Computed values

r²SCAN+rVV10 predicts that a film of Pbcn FeAl3Si2(001) on P-4m2 CdZnTe2(001) [zincblende (100)], lattice match 3 (remark: this method failed a lab check: work of separation) has a work of separation of 1.38 J/m².

r²SCAN+rVV10 gives a film of P6_3/mmc Cd(10-10) on F-43m LiZnN(110) a shortest distance across of 2.28 Å and an interface dipole of 0.894 eV.